First-principles data

1. cubic indium sesquioxide, Au substitutional on In, charge +1, spin 1/2, on the In site with 6 O at a mean 2.18 Å, about Ci symmetry, nucleus: In with 6 O at 2.12 to 2.27 Å, 3.35 Å from the atom with the most spin, mean of 2 alike: PBEsol on HSE06 geometries (remark: this charge is never the stable one; the isotropic part lacks core polarization) ¹¹⁵In isotropic hyperfine constant -10.4 MHz, anisotropic ¹¹⁵In hyperfine interaction constant b (A∥ = a + 2b) 0.06 MHz